Computed values

orthorhombic Ta-W-Mo compound TaWMo2 [Cmmm]; HSE06 hybrid DFT; lowest q = 0 optical phonon frequency ν_opt (minus sign if imaginary): 89.77 cm⁻¹
antifluorite Mg2Si; DFT (PBEsol); lowest q = 0 optical phonon frequency ν_opt (minus sign if imaginary): 260.8 cm⁻¹
rhombohedral strontium tin fluoride (SrSnF6) [R-3]; SG4; lowest q = 0 optical phonon frequency ν_opt (minus sign if imaginary): 22.91 cm⁻¹
monoclinic O8PtSSe [Cm]; r2SCAN+D3(BJ); lowest q = 0 optical phonon frequency ν_opt (minus sign if imaginary): 72.66 cm⁻¹
orthorhombic ordered Zr0.75Hf0.25N [Pmm2]; DFT (PBEsol); lowest q = 0 optical phonon frequency ν_opt (minus sign if imaginary): 152.2 cm⁻¹; electron-phonon coupling parameter: 0.350; electron mean free path at 300 K: 9.733 nm
trigonal In3NP2 [P3m1]; r2SCAN meta-GGA; lowest q = 0 optical phonon frequency ν_opt (minus sign if imaginary): 46.75 cm⁻¹
Mn2InGa2 [Cmmm]; DFT (PBEsol) (remark: not the ground state); lowest q = 0 optical phonon frequency ν_opt (minus sign if imaginary): 45.83 cm⁻¹
tetragonal francium thallium tantalum oxide (FrTl2TaO4) [I-42m]; HISS; lowest q = 0 optical phonon frequency ν_opt (minus sign if imaginary): -60.88 cm⁻¹
eta-AuSn4 [Ccce], ε_biax = +1.6% in the (001) plane, all other strains zero; DFT (PBEsol); lowest q = 0 optical phonon frequency ν_opt (minus sign if imaginary): 31.03 cm⁻¹
PbO [Pnma], at 2 GPa; rVV10; lowest q = 0 optical phonon frequency ν_opt (minus sign if imaginary): 17.79 cm⁻¹
orthorhombic yttrium gallium nitride (YGa3N4) [Pmm2]; SevenNet-0 (machine-learned potential); lowest q = 0 optical phonon frequency ν_opt (minus sign if imaginary): 106.5 cm⁻¹
orthorhombic magnesium zirconium oxide (Mg2ZrO4) [Imma]; MACE-MPA-0 (machine-learned potential); lowest q = 0 optical phonon frequency ν_opt (minus sign if imaginary): 73.26 cm⁻¹
tetragonal AsNaO4Zn [I-4], -2% axial strain in the [100] direction; r2SCAN meta-GGA; lowest q = 0 optical phonon frequency ν_opt (minus sign if imaginary): 118.6 cm⁻¹; mean electronic dielectric constant ε_∞: 2.743; directionally averaged long-wavelength refractive index: 1.656
rhombohedral potassium lithium tin bromide (KLiSn2Br6) [R3]; r2SCAN+D3(BJ)-ATM; lowest q = 0 optical phonon frequency ν_opt (minus sign if imaginary): 31.11 cm⁻¹; mean electronic dielectric constant ε_∞: 4.249; directionally averaged long-wavelength refractive index: 2.061
tetragonal zirconium vanadium copper nitride (ZrV2CuN) [P4/mmm]; PET-OMAD-S (machine-learned potential); lowest q = 0 optical phonon frequency ν_opt (minus sign if imaginary): 123.6 cm⁻¹
RbLiBr2 [Immm], +1.5% uniaxial strain along [100], other dimensions held; r2SCAN meta-GGA; lowest q = 0 optical phonon frequency ν_opt (minus sign if imaginary): 26.82 cm⁻¹; mean electronic dielectric constant ε_∞: 2.585; directionally averaged long-wavelength refractive index: 1.608
tetragonal Zr-Ti-Ag compound Zr2TiAg [P4/mmm], using the Zr2TiCu cell parameters; HSE06 hybrid DFT; lowest q = 0 optical phonon frequency ν_opt (minus sign if imaginary): 118.9 cm⁻¹
monoclinic BrKO2Se [P2_1/m]; HSE06 hybrid DFT; lowest q = 0 optical phonon frequency ν_opt (minus sign if imaginary): 27.30 cm⁻¹
cubic V-Mn-Fe-Sn compound VMnFeSn [F-43m]; optPBE-vdW; lowest q = 0 optical phonon frequency ν_opt (minus sign if imaginary): 152.5 cm⁻¹
cubic Nb-Mo-Sn compound Nb6MoSn [Pm-3]; PET-MAD-S 1.6 (machine-learned potential); lowest q = 0 optical phonon frequency ν_opt (minus sign if imaginary): 103.0 cm⁻¹
trigonal S5SeTi3 [P3m1]; r2SCAN+D3(BJ); lowest q = 0 optical phonon frequency ν_opt (minus sign if imaginary): 25.79 cm⁻¹
tetragonal scandium zirconium nitride (ScZrN2) [P4/mmm], -1% axial strain in the [110] direction; PET-OMAD-S (machine-learned potential); lowest q = 0 optical phonon frequency ν_opt (minus sign if imaginary): 244.3 cm⁻¹
PdSn [Cmcm]; DFT (PBEsol); lowest q = 0 optical phonon frequency ν_opt (minus sign if imaginary): 71.30 cm⁻¹
ZrAgAu4 [F-43m]; HSE06 hybrid DFT; lowest q = 0 optical phonon frequency ν_opt (minus sign if imaginary): -37.26 cm⁻¹
tetragonal Au-Pt-Ga compound Au3PtGa4 [P4/mmm]; DFT (PBEsol); lowest q = 0 optical phonon frequency ν_opt (minus sign if imaginary): 12.24 cm⁻¹
pyrite-type N2Sn; DFT (PBEsol); lowest q = 0 optical phonon frequency ν_opt (minus sign if imaginary): 144.9 cm⁻¹; orientation-averaged phonon thermal conductivity at 300 K: 51.04 W/m-K; average lattice thermal conductivity of the isotopically pure crystal at 300 K: 57.96 W/m-K
hexagonal potassium yttrium oxide (KYO2) [P6_3/mmc]; DFT (PBEsol); lowest q = 0 optical phonon frequency ν_opt (minus sign if imaginary): 52.68 cm⁻¹; mean electronic dielectric constant ε_∞: 3.633; directionally averaged long-wavelength refractive index: 1.906; linear birefringence (e-ray index minus o-ray index): -0.148
orthorhombic Cd3HgSeTe3 [Pmm2]; r2SCAN meta-GGA; lowest q = 0 optical phonon frequency ν_opt (minus sign if imaginary): 22.60 cm⁻¹; orientation-averaged phonon thermal conductivity at 300 K: 1.546 W/m-K; average lattice thermal conductivity of the isotopically pure crystal at 300 K: 1.554 W/m-K
trigonal PtS3Se3Sn2 [P3m1]; r2SCAN+rVV10; lowest q = 0 optical phonon frequency ν_opt (minus sign if imaginary): 21.84 cm⁻¹
monoclinic CdLi2Se3SiTe [Cm]; r2SCAN meta-GGA; lowest q = 0 optical phonon frequency ν_opt (minus sign if imaginary): 50.16 cm⁻¹
trigonal calcium beryllium arsenide (CaBe2As2) [P-3m1]; DFT-LDA; lowest q = 0 optical phonon frequency ν_opt (minus sign if imaginary): 86.71 cm⁻¹
HfGaAl [Pmma]; PET-MAD-S 1.6 (machine-learned potential); lowest q = 0 optical phonon frequency ν_opt (minus sign if imaginary): 68.36 cm⁻¹